Computed values

Formula  Space group  Functional  Result
BiScCl6  C2  HSE06  calculated direct band gap 4.94 eV; calculated band-gap energy (incl. SOC) 3.79 eV; calculated direct band gap with SOC 3.87 eV
rhombohedral Rb2NiNp3O12  R-3m, No. 166  r²SCAN  calculated direct band gap 0.62 eV; calculated band-gap energy (incl. SOC) 0.39 eV
Na2AgF6  P21/c  HSE06  calculated direct band gap 2.36 eV
C24H22ClNO3  P1  HSE06  calculated direct band gap 3.60 eV; calculated band-gap energy (incl. SOC) 3.57 eV